* orthorhombic ordered Mo0.5W0.5Fe3 [Amm2], 1/1 superlattice: r2SCAN (remark: doubtful) mean nearest-neighbour (NN) distance of tungsten for a coordination number of 14 2.716 Å